formula & space group & system & functional & thermoelectric power (TEP) at 300 K with doping of 1e+18 per cubic centimetre [μV K⁻¹] & thermoelectric power (TEP) at 300 K with doping of 1e+19 per cubic centimetre [μV K⁻¹] & thermoelectric power (TEP) at 300 K with doping of 1e+20 per cubic centimetre [μV K⁻¹] \\
\hline
Cs3OCl & Pnma & electron carriers & HSE06 + spin-orbit coupling & -368 & -180 & -57 \\